When Ni4Rh4Ga (I4/mmm) is calculated with r2SCAN meta-GGA, the small-sphere absorption in water over the 400–700 nm range is 12 μm²/μm³ and the small-sphere absorption in water over the 700–1350 nm range is 2.6 μm²/μm³.